First-principles data

tetragonal Ba2Ga3Al4Ge in P-4m2, neutral Ga antisite on the Al site (site 3 of 3), 40-atom cell, from the pure elements by r2SCAN+SOC (remark: doubtful: it includes the strain energy of another functional's geometry) => defect formation enthalpy ΔHf -0.15 eV